First-principles data

| Compound | Space group | System | Functional | Remark | Result |
|---|---|---|---|---|---|
| MnScN2 | C2/m | - | r²SCAN | - | theoretical least direct gap 0.80 eV |
| Sc5Ni2 | C2/c | - | r²SCAN | - | density 4.04 g/cm³; energy above competing phases 10 meV/atom; cohesive energy 4.48 eV/atom; states at Fermi level 1.21 per eV per atom |
| MnHfO3 | P63cm | - | r2SCAN+U | - | energy of formation -3.1 eV/atom |
| NiMo3Te4 | P-1 | - | r2SCAN+rVV10 | - | density 7.77 g/cm³; energy above competing phases 31 meV/atom; cohesive energy 4.35 eV/atom; states at Fermi level 0.35 per eV per atom |
| Ag2InAs | Pmm2 | - | r2SCAN+rVV10 | - | net moment 0.0 μB/atom |
| ZnWN2(11-20) | P3m1 | - | r²SCAN | - | surface energy 2.4 J/m2 |
| GeTeSe4 | Cm | - | r2SCAN+rVV10 | - | energy of formation -0.1 eV/atom |
| MgSn3As2Br2 | P-3m1 | - | r2SCAN+rVV10 | - | density 5.49 g/cm³; energy above competing phases 30 meV/atom; cohesive energy 3.32 eV/atom; states at Fermi level 0.20 per eV per atom |
| Pr2Cd6O8(O2) | C2/m | - | r²SCAN | - | volume 15 Å³/atom |
| BaB5O4 | Pmn21 | (100) surface | r²SCAN | - | surface energy 1.0 J/m2 |
| Mn4Si3 | P-31m | - | r²SCAN | - | volume 12 Å³/atom |
| CoMnFeCrN4 | P3m1 | - | r²SCAN | the magnetic order is undecided | largest atomic moment 2.64 μB; magnetisation 0.00 T; size of the spin polarisation at Fermi level 0.00 %; lead of parallel spins over the best other order -2 meV per magnetic atom |
| TiMnFeAl | F-43m | double counting: fixed, bands: r2scan, kelvin: 600 | r2SCAN+DMFT at 600 K with a fixed double counting | - | magnetic ions' share of the states at the poorer edge of the gap by DMFT, taken as 0 if there is no gap or a wide band sets it 0.00 % |
| MgCr2ZrTe5 | P63mc | - | r2SCAN+rVV10 | - | volume 26 Å³/atom |
| Li2AgAsS4 | I-4 | light: 520, lifetime: 1, gap: HSE06, bands: semilocal, shift: -0.34 | HSE06, with r2SCAN's spin-orbit correction and a shift set by hand | with an input set by hand | theoretical band gap in the cell 2.32 eV |
| Pb4Fe3InO4(BO3)4 | P-1 | - | r2SCAN+U+rVV10 | - | largest atomic moment 3.97 μB; magnetisation 0.16 T; lead of parallel spins over the best other order -26 meV per magnetic atom |